crystal & space group & case & theory & remark & average nearest-neighbor outward relaxation at the defect site [Å] & maximum atomic displacement in the host lattice [Å] \\
\hline
NbPt$_{5}$Cu$_{2}$ & C2/m & neutral Nb-on-Pt antisite (next to 4 Nb and 8 Pt), 32-atom cell & r²SCAN & - & 0.004 & 0.050 \\
TaSiC$_{2}$ & R3m & neutral vacant C site (site 6 of 8), 48-atom cell & r²SCAN & - & -0.228 & 0.254 \\
Pd$_{4}$AuZn$_{5}$ & P4/mmm & neutral Zn-on-Au antisite, 40-atom cell & r²SCAN & - & -0.015 & 0.023 \\
Mg$_{2}$Fe$_{3}$P & R$\bar{3}$m & neutral vacant Fe site, 24-atom cell & r²SCAN & not the ground state & 0.019 & 0.095 \\
LaZn$_{4}$ & Cmcm & neutral vacant Zn site (site 1 of 3), 30-atom cell & r²SCAN & - & -0.024 & 0.100 \\
Mn2CoIn & F-43m & neutral In-on-Mn antisite (next to 4 Co and 4 Mn), 32-atom cell & GGA-PBEsol & doubtful & 0.051 & 0.069 \\
ordered Sn$_{0.0625}$Ge$_{0.875}$Si$_{0.0625}$ & R3m & neutral vacant Ge site (site 1 of 14), 48-atom cell & r²SCAN & - & -0.323 & 0.392 \\
AgGa$_{3}$Al & P6$_{3}$mc & neutral vacant Ga site (next to 3 Al and 9 Ga), 40-atom cell & r²SCAN & - & -0.082 & 0.285 \\
CaPt3P & Pm & neutral Pt vacancy (9-fold site), 30-atom cell & r²SCAN & - & -0.017 & 0.117 \\
LaCu10In & Pmmm & neutral Cu vacancy (site 1 of 5), 24-atom cell & r²SCAN & - & -0.056 & 0.058 \\
Mg$_{14}$YSn & P$\bar{6}$m2 & neutral vacant Mg site (next to 10 Mg and 2 Y), 32-atom cell & r²SCAN & - & -0.016 & 0.159 \\
CuAlSe2 & P42/m & neutral Al vacancy, 32-atom cell & r²SCAN & - & 0.058 & 1.392 \\